{"compound": "substitutional N on an O site with added H near the amorphous Al2O3/amorphous In3GaZn2O8 interface", "system": "0.1 Å into the amorphous In3GaZn2O8 from interface 1", "method": "r2SCAN", "remark": "one site in one model; includes a wider rearrangement of the stack; an unsure charge correction; its depth differs with its charge; the passivant doesn't stay bonded at the defect; not checked against measurements", "binding energy relative to interstitial H 5.3 Å into amorphous In3GaZn2O8, bound positive, midgap Fermi level of amorphous In3GaZn2O8 [eV]": -0.81}